First-principles data

Compound	Case	Method	Remark	Thermodynamic transition level ε(+2/+1) relative to the valence band maximum of amorphous InGaZnO4 [eV]	Thermodynamic transition level ε(+1/0) relative to the valence band maximum of amorphous InGaZnO4 [eV]
an O vacancy with added N near the interface of amorphous SiO2 on amorphous InGaZnO4	3.1 Å into the amorphous InGaZnO4 from interface 2	TASK	one site in one model; a metastable level in HSE06; the glass itself may hold the carrier; the same calculation in HSE06 missed its lab check	0.50	0.45